SnCuAuAg (P3m1) / PET-MAD-S 1.6 (machine-learned potential) / arithmetic mean of the Voigt and Reuss shear moduli 3.47 GPa / aggregate Young's modulus Y (VRH) 10.30 GPa / second-order elastic constant C11 98.72 GPa / second-order elastic constant C12 89.66 GPa / second-order elastic constant C13 94.08 GPa / second-order elastic constant C33 136.6 GPa
GaFeMnAs (P21) / GGA-PBE / calculated energy gap 0.00 eV